DFT results

| formula | space group | system | functional | remark | result |
|---|---|---|---|---|---|
| magnesium | #139 | (110) single crystal, in-plane transport perpendicular to [1-11], fully diffuse surface scattering (p = 0) | r²SCAN + a Boltzmann size-effect model | in this method it relaxed into a higher symmetry; the lattice has imaginary phonons at 295 K in one or more functionals | thin-film resistivity at 295 K (5 nm thick) 10.1 μΩ cm; thin-film resistivity at 295 K (10 nm thick) 7.15 μΩ cm; thin-film resistivity at 295 K (20 nm thick) 5.36 μΩ cm |
| In2RuLi | #225 | single-crystalline, (110) top surface, I ∥ [1-10], specularity parameter p = 0 at all surfaces | r²SCAN + a Boltzmann size-effect model | not checked against measurements; its bulk resistivity comes from a calculation that missed its lab check | thin-film resistivity at 295 K (5 nm thick) 18.7 μΩ cm; thin-film resistivity at 295 K (10 nm thick) 14.9 μΩ cm; thin-film resistivity at 295 K (20 nm thick) 13.0 μΩ cm |
| rock-salt niobium carbide | - | (110) single crystal, in-plane transport perpendicular to [1-10], fully diffuse surface scattering (p = 0) | r²SCAN + a Boltzmann size-effect model | not checked against measurements; its bulk resistivity comes from a calculation that missed its lab check | thin-film resistivity at 295 K (5 nm thick) 29.2 μΩ cm; thin-film resistivity at 295 K (10 nm thick) 26.8 μΩ cm; thin-film resistivity at 295 K (20 nm thick) 25.7 μΩ cm |
| Ni2CaSi | #194 | Fuchs–Sondheimer p = 0, no grain-boundary scattering, averaged over orientations | r²SCAN + a Boltzmann size-effect model | not checked against measurements; its bulk resistivity comes from a calculation that missed its lab check | thin-film resistivity at 295 K (5 nm thick) 38.5 μΩ cm; thin-film resistivity at 295 K (10 nm thick) 28.8 μΩ cm; thin-film resistivity at 295 K (20 nm thick) 23.7 μΩ cm; thin-film resistivity at 295 K (50 nm thick) 20.7 μΩ cm |
| Be2Nb3 | #127 | single-crystalline, (111) top surface, I ∥ [10-1], specularity parameter p = 0 at all surfaces | r²SCAN + a Boltzmann size-effect model | not checked against measurements; its bulk resistivity comes from a calculation that missed its lab check | thin-film resistivity at 295 K (5 nm thick) 55.0 μΩ cm; thin-film resistivity at 295 K (10 nm thick) 49.3 μΩ cm; thin-film resistivity at 295 K (20 nm thick) 46.5 μΩ cm |
| Ag2CaGe2 | #139 | single-crystalline, (100) top surface, I ∥ [010], specularity parameter p = 0 at all surfaces | r²SCAN + a Boltzmann size-effect model | not checked against measurements; its bulk resistivity comes from a calculation that missed its lab check | thin-film resistivity at 295 K (5 nm thick) 27.0 μΩ cm; thin-film resistivity at 295 K (10 nm thick) 20.7 μΩ cm; thin-film resistivity at 295 K (20 nm thick) 17.2 μΩ cm |
| D022 vanadium trialuminide | #139 | D0_22 structure, (001) single crystal, transport along [100], fully diffuse surface scattering (p = 0) | r²SCAN + a Boltzmann size-effect model | not checked against measurements; its bulk resistivity comes from a calculation that missed its lab check | thin-film resistivity at 295 K (5 nm thick) 143 μΩ cm; thin-film resistivity at 295 K (10 nm thick) 97.8 μΩ cm; thin-film resistivity at 295 K (20 nm thick) 71.4 μΩ cm |
| Ni2ScSi2 | #139 | Fuchs–Sondheimer p = 0, no grain-boundary scattering, averaged over orientations | r²SCAN + a Boltzmann size-effect model | not checked against measurements; its bulk resistivity comes from a calculation that missed its lab check | thin-film resistivity at 295 K (5 nm thick) 27.5 μΩ cm; thin-film resistivity at 295 K (10 nm thick) 22.5 μΩ cm; thin-film resistivity at 295 K (20 nm thick) 19.8 μΩ cm; thin-film resistivity at 295 K (50 nm thick) 18.3 μΩ cm |
| LiIrIn2 | Fm-3m | (111) top surface, current in that plane and perpendicular to [10-1], single crystal with fully diffuse surfaces | r²SCAN + a Boltzmann size-effect model | not checked against measurements; its bulk resistivity comes from a calculation that missed its lab check | thin-film resistivity at 295 K (5 nm thick) 18.5 μΩ cm; thin-film resistivity at 295 K (10 nm thick) 13.7 μΩ cm; thin-film resistivity at 295 K (20 nm thick) 11.2 μΩ cm |
| D022 Pd3Nb | - | (111) single crystal, in-plane transport perpendicular to [1-10], fully diffuse surface scattering (p = 0) | r²SCAN + a Boltzmann size-effect model | not checked against measurements; its bulk resistivity comes from a calculation that missed its lab check | thin-film resistivity at 295 K (5 nm thick) 40.7 μΩ cm; thin-film resistivity at 295 K (10 nm thick) 30.0 μΩ cm; thin-film resistivity at 295 K (20 nm thick) 24.1 μΩ cm |
| B19 IrMo | - | Fuchs–Sondheimer p = 0, no grain-boundary scattering, averaged over orientations | r²SCAN + a Boltzmann size-effect model | not checked against measurements; its bulk resistivity comes from a calculation that missed its lab check; the phonons aren't converged | thin-film resistivity at 295 K (5 nm thick) 18.6 μΩ cm; thin-film resistivity at 295 K (10 nm thick) 14.9 μΩ cm; thin-film resistivity at 295 K (20 nm thick) 13.0 μΩ cm; thin-film resistivity at 295 K (50 nm thick) 11.9 μΩ cm |
| Rh2CaGe2 | #139 | Fuchs–Sondheimer p = 0, no grain-boundary scattering, averaged over orientations | RPBE + a Boltzmann size-effect model | not checked against measurements; its bulk resistivity comes from a calculation that missed its lab check | thin-film resistivity at 295 K (5 nm thick) 34.0 μΩ cm; thin-film resistivity at 295 K (10 nm thick) 25.2 μΩ cm; thin-film resistivity at 295 K (20 nm thick) 20.4 μΩ cm; thin-film resistivity at 295 K (50 nm thick) 17.5 μΩ cm |
| SrAg2Si2 | I4/mmm | averaged over orientations, single crystal with fully diffuse surfaces | RPBE + a Boltzmann size-effect model | not checked against measurements; its bulk resistivity comes from a calculation that missed its lab check | thin-film resistivity at 295 K (5 nm thick) 26.7 μΩ cm; thin-film resistivity at 295 K (10 nm thick) 19.5 μΩ cm; thin-film resistivity at 295 K (20 nm thick) 15.5 μΩ cm; thin-film resistivity at 295 K (50 nm thick) 13.1 μΩ cm |
| CrB-type calcium monosilicide | - | (011) single crystal, in-plane transport perpendicular to [100], fully diffuse surface scattering (p = 0) | r²SCAN + a Boltzmann size-effect model | not checked against measurements; its bulk resistivity comes from a calculation that missed its lab check | thin-film resistivity at 295 K (5 nm thick) 124 μΩ cm; thin-film resistivity at 295 K (10 nm thick) 93.7 μΩ cm; thin-film resistivity at 295 K (20 nm thick) 76.8 μΩ cm |
| AgPd5P | #123 | (111) single crystal, in-plane transport perpendicular to [1-10], fully diffuse surface scattering (p = 0) | r²SCAN + a Boltzmann size-effect model | not checked against measurements; its bulk resistivity comes from a calculation that missed its lab check | thin-film resistivity at 295 K (5 nm thick) 23.1 μΩ cm; thin-film resistivity at 295 K (10 nm thick) 16.9 μΩ cm; thin-film resistivity at 295 K (20 nm thick) 13.6 μΩ cm |
| hexagonal Laves phase Be2Re | - | Fuchs–Sondheimer p = 0, no grain-boundary scattering, averaged over orientations | r²SCAN + a Boltzmann size-effect model | not checked against measurements; its bulk resistivity comes from a calculation that missed its lab check | thin-film resistivity at 295 K (5 nm thick) 25.2 μΩ cm; thin-film resistivity at 295 K (10 nm thick) 20.2 μΩ cm; thin-film resistivity at 295 K (20 nm thick) 17.7 μΩ cm; thin-film resistivity at 295 K (50 nm thick) 16.2 μΩ cm |
| CrB-type YSi | Cmcm | averaged over orientations, single crystal with fully diffuse surfaces | r²SCAN+SOC + a Boltzmann size-effect model | not checked against measurements; its bulk resistivity comes from a calculation that missed its lab check | thin-film resistivity at 295 K (5 nm thick) 78.5 μΩ cm; thin-film resistivity at 295 K (10 nm thick) 60.0 μΩ cm; thin-film resistivity at 295 K (20 nm thick) 50.3 μΩ cm; thin-film resistivity at 295 K (50 nm thick) 44.7 μΩ cm |
| Cu2La | #191 | (10-10) single crystal, in-plane transport perpendicular to [0001], fully diffuse surface scattering (p = 0) | r²SCAN + a Boltzmann size-effect model | not checked against measurements; its bulk resistivity comes from a calculation that missed its lab check | thin-film resistivity at 295 K (5 nm thick) 25.0 μΩ cm; thin-film resistivity at 295 K (10 nm thick) 21.0 μΩ cm; thin-film resistivity at 295 K (20 nm thick) 18.7 μΩ cm |
| TiNiSi-type RuScSi | - | (011) single crystal, in-plane transport perpendicular to [100], fully diffuse surface scattering (p = 0) | r²SCAN + a Boltzmann size-effect model | not checked against measurements; its bulk resistivity comes from a calculation that missed its lab check | thin-film resistivity at 295 K (5 nm thick) 76.7 μΩ cm; thin-film resistivity at 295 K (10 nm thick) 69.1 μΩ cm; thin-film resistivity at 295 K (20 nm thick) 65.6 μΩ cm |
| molybdenum phosphide | #187 | Fuchs–Sondheimer p = 0, no grain-boundary scattering, averaged over orientations | RPBE + a Boltzmann size-effect model | not checked against measurements; its bulk resistivity comes from a calculation that missed its lab check | thin-film resistivity at 295 K (5 nm thick) 22.7 μΩ cm; thin-film resistivity at 295 K (10 nm thick) 17.3 μΩ cm; thin-film resistivity at 295 K (20 nm thick) 14.4 μΩ cm; thin-film resistivity at 295 K (50 nm thick) 12.7 μΩ cm |
| AlB2-type vanadium diboride | - | Fuchs–Sondheimer p = 0, no grain-boundary scattering, averaged over orientations | PBEsol + a Boltzmann size-effect model | not checked against measurements; its bulk resistivity comes from a calculation that missed its lab check | thin-film resistivity at 295 K (5 nm thick) 14.0 μΩ cm; thin-film resistivity at 295 K (10 nm thick) 10.7 μΩ cm; thin-film resistivity at 295 K (20 nm thick) 8.95 μΩ cm; thin-film resistivity at 295 K (50 nm thick) 7.92 μΩ cm |
| ScCo2Si2 | I4/mmm | averaged over orientations, single crystal with fully diffuse surfaces | r²SCAN + a Boltzmann size-effect model | not checked against measurements; its bulk resistivity comes from a calculation that missed its lab check | thin-film resistivity at 295 K (5 nm thick) 30.6 μΩ cm; thin-film resistivity at 295 K (10 nm thick) 23.2 μΩ cm; thin-film resistivity at 295 K (20 nm thick) 19.2 μΩ cm; thin-film resistivity at 295 K (50 nm thick) 16.8 μΩ cm |
| V3B4 | #71 | Fuchs–Sondheimer p = 0, no grain-boundary scattering, averaged over orientations | RPBE + a Boltzmann size-effect model | not checked against measurements; its bulk resistivity comes from a calculation that missed its lab check | thin-film resistivity at 295 K (5 nm thick) 19.7 μΩ cm; thin-film resistivity at 295 K (10 nm thick) 15.2 μΩ cm; thin-film resistivity at 295 K (20 nm thick) 12.9 μΩ cm; thin-film resistivity at 295 K (50 nm thick) 11.5 μΩ cm |
| Al3Os2 | #139 | single-crystalline, (001) top surface, I ∥ [100], specularity parameter p = 0 at all surfaces | r²SCAN + a Boltzmann size-effect model | not checked against measurements; its bulk resistivity comes from a calculation that missed its lab check | thin-film resistivity at 295 K (5 nm thick) 13.0 μΩ cm; thin-film resistivity at 295 K (10 nm thick) 11.5 μΩ cm; thin-film resistivity at 295 K (20 nm thick) 10.7 μΩ cm |